First-principles data

platinum replacing titanium at the interface of C54 TiSi₂(111) on Si(001), 1.12×10¹⁴ per cm² by r2SCAN (remark: another sort of site lies lower; an idealized interface; this method failed its lab check) => relative energy when substituting for Si in the bulk-like region of Si (main interface site = 0) 2.19 eV, E(Si site, 1st atomic layer of Si) − E(main interface site) -0.32 eV, E(X_Ti, second atomic layer, C54-TiSi₂) − E(main interface site) 0.00 eV, relative energy of the substitutional impurity on the Ti site in the third atomic layer of C54-TiSi₂, referenced to the main interface site 0.73 eV, energy required to move the impurity from the main interface site to a substitutional Ti site in bulk C54-TiSi₂ 1.63 eV
MgS/Zn₀.₉₃₇₅Hg₀.₀₆₂₅Se heterojunction, pseudomorphic on GaAs(001) by HSE06 + SOC => conduction band step from MgS to Zn0.9375Hg0.0625Se -0.751 eV, valence band step from Zn0.9375Hg0.0625Se to MgS -1.710 eV, theoretical energy gap of MgS 4.534 eV, theoretical energy gap of Zn0.9375Hg0.0625Se 2.073 eV